[GGA-PBEsol] tetrataenite (NiFe), Sn-on-Ni substitution, 25% Sn-doped: lattice constant a = 2.509 Å, lattice constant c = 3.799 Å, mean distance from the doped site to its 12 nearest neighbours = 2.569 Å, change in volume per atom = 10.88 %
[vdW-DF2] rhombohedral BaBiO3 (R-3), (11-20) surface, 6.2 Å film: electron affinity = 4.57 eV